zircon-type ScVO4 (I41/amd, tetragonal) was studied in WC (remark: doubtful: it includes the strain energy of another functional's geometry), where its formation energy from the elements equals -2.91 eV atom⁻¹.
FeCo5Al3Si3 (Imm2, orthorhombic) was studied in DFT-PBEsol, where its formation energy from the elements equals -0.62 eV atom⁻¹.
RuAl7 (Pmmm, orthorhombic) was studied in PET-OMAD-S (machine-learned potential), where its formation energy from the elements equals -0.17 eV atom⁻¹.
Within DFT-PBEsol, Ti3TaNb2Mo3Al3 (Cmm2) is found to have a formation energy from the elements of -0.28 eV atom⁻¹.
Within DFT-HSE06, CdHgZn5S7 (R3m, rhombohedral) is found to have a formation energy from the elements of -0.82 eV atom⁻¹.
Within DFT-PBEsol, Rb2PdCuCl6 (Fm-3m, cubic) is found to have a formation energy from the elements of -1.19 eV atom⁻¹.
Within PET-OMat-S (machine-learned potential), SnCd2Hg2Se5 (I-4m2, tetragonal) is found to have a formation energy from the elements of -0.36 eV atom⁻¹.
Within DFT (LDA), SrMg2P2O8 (R-3) (remark: doubtful: it includes the strain energy of another functional's geometry) is found to have a formation energy from the elements of -3.08 eV atom⁻¹.